Simulation summary

According to r2SCAN, Al2MgSiN4 (space group Pc) has a computed band gap of 4.62 eV.

According to HSE06, BiAuO2 (space group C2/c) has a volume of 20.4 Å³/atom.